Computed values

HSE06 on r2SCAN+rVV10 geometries predicts that the 180° domain wall on (010) in polar orthorhombic (Pca21) Hf0.929Si0.071O2 (with the tetragonal pattern reversed and the polar layers in register, which is locally Pbca, one random arrangement of 168 sites) (remark: not checked against measurements) has a wall energy of 35 mJ/m². r2SCAN on r2SCAN+rVV10 geometries predicts that the 180° domain wall on (010) in polar orthorhombic (Pca21) Hf0.250Zr0.750O2 (with the tetragonal pattern reversed and the polar layers in register, which is locally Pbca, one random arrangement of 168 sites) (remark: not checked against measurements) has a wall energy of -18 mJ/m² and a mean barrier for the wall to move one step, held flat (with oxygen staying in its cation tetrahedron) of 540 mJ/m². r2SCAN predicts that the 180° DW on (11-20) in wurtzite-type AgI (armchair domain wall between opposite polarities, +3% biaxial strain transverse to the polar axis) (remark: not checked against measurements; the functionals may have ended in unlike forms of the wall) has a wall energy of 29.8 mJ/m². PBEsol gives the 180° domain wall on (100) in polar orthorhombic (Pca21) Hf0.5Zr0.5O2 (with the tetragonal pattern reversed and the polar layers in register, cations ordered in planes that alternate along c, at -1% biaxial strain across the polar axis) (remark: not checked against measurements; the functionals may have ended in unlike forms of the wall) a wall energy of 206.3 mJ/m².